Formula	Space group	System	Method	Theoretical E_g [eV]
HfZrAs2S2	Imm2	-	optB86b-vdW	0.00
WMoS3Se	P3m1	at 4 GPa	r²SCAN+rVV10	0.71